Computed values

Compound  Space group  System  Theory  Remark  Result
monoclinic Cu₂VO₇As  #9  -  r2SCAN+U with independent particles and r2SCAN+U's gap, at long wavelengths  -  long-wavelength birefringence in the independent-particle approximation 0.235; long-wavelength refractive index (IPA) 2.10
orthorhombic Sc₃GeTe₂ (010)  #70  -  r²SCAN  -  surface energy per unit area 0.6 J m⁻²
monoclinic HgBa₂I₆  #14  -  r2SCAN+rVV10  without LO-TO splitting  highest optical phonon frequency at Γ 156 cm^-1
chalcopyrite SnCdP₂  -  temperature: 300, mass of: Cd, mass: 65.4  Boltzmann equation in the hybrid HSE06, with Cd's mass set to 65.4  -  relative coherence contribution to the lattice thermal conductivity at room temperature (BTE, HSE06, mass of one element modified) 0.71 %; 4ph share of the total scattering rate of heat-carrying phonons at room temperature (HSE06 phonon BTE, mass substitution on one element) 16.9 %; MFP above which phonons carry half of the heat at room temperature (HSE06 Boltzmann transport, mass of one element altered) 421.4 nm; a-axis lattice thermal conductivity at room temperature (BTE, HSE06, atomic mass of one element modified) 26.59 W/(m K); κL along b at room temperature (BTE, HSE06, one element's mass modified) 26.59 W/(m K); κ_lat,c (300 K, BTE, HSE06, mass substitution on one element) 29.67 W/(m K)
LiZrAs  P4/nmm  -  G₀W₀@r2SCAN  -  G0W0 quasiparticle lifetime of electrons 2 eV above the Fermi level 4.6 fs; λ_IMFP of electrons at an energy of 2 eV (G0W0) 2.2 nm; λ_IMFP of electrons at an energy of 5 eV (G0W0) 0.7 nm; inelastic lifetime τ of 2 eV holes in the G0W0 approximation 7.8 fs; G0W0 hole inelastic mean free path at 2 eV 2.16 nm
Ta2NbSe2S4  Cm  -  r2SCAN+rVV10  -  b-axis plasma energy ħω_p 0.45 eV; ωp,c 0.23 eV; ħω_p (largest principal component) 0.58 eV
monoclinic BiPd₄Li  #12  -  r2SCAN, with independent particles  -  extinction coefficient κ of the film at a wavelength of 248 nm 1.79; optical constant n of the film at a wavelength of 248 nm 1.60
monoclinic TaCuO₃  #12  temperature: 300  r²SCAN  -  phonon thermal conductivity κph in the direction where it is highest, from the Boltzmann equation with r2SCAN at room temperature 4.95 W/(m K); average LTC at room temperature excluding isotope scattering, from r2SCAN Boltzmann transport calculations 3.09 W/(m K); four-phonon contribution to the total scattering rate of heat-carrying phonons at room temperature (BTE, r2SCAN) 17.2 %; phonon mean-free-path at a normalised accumulated thermal conductivity of 0.5 at room temperature (Peierls–Boltzmann equation, r²SCAN) 46.0 nm; lattice contribution to the thermal conductivity along a at room temperature (Boltzmann transport, r2SCAN functional) 3.45 W/(m K); κL along b at room temperature (r2SCAN, phonon BTE) 2.52 W/(m K)
MnNiAs  P-62m  -  r²SCAN  -  magnetic moment per atom 0.0 Bohr magnetons per atom
tetragonal PdZr₂Sb₃  #115  -  rev-vdW-DF2  -  average volume per atom 22 Å³/atom
NiTa2O6  P42/mnm  (110) surface  r2SCAN+U  -  ionization potential (IP) 7.4 eV
orthorhombic ZnLa₂O₄  #62  -  HSE06  -  a-axis lattice thermal conductivity at room temperature (BTE, HSE06) 3.57 W/(m K); lattice thermal conductivity along the b axis at room temperature from the Boltzmann transport equation with HSE06 4.33 W/(m K); c-axis lattice thermal conductivity at room temperature from the Boltzmann transport equation with HSE06 2.62 W/(m K); phonon mean free path at 50% cumulative lattice thermal conductivity at room temperature (BTE, HSE06) 54.0 nm; κL,avg (300 K, isotopically pure, BTE, HSE06) 3.52 W/(m K); proportion of heat-carrying phonon scattering due to 4-phonon interactions at room temperature (Peierls-Boltzmann equation, HSE06 hybrid functional) 7.4 %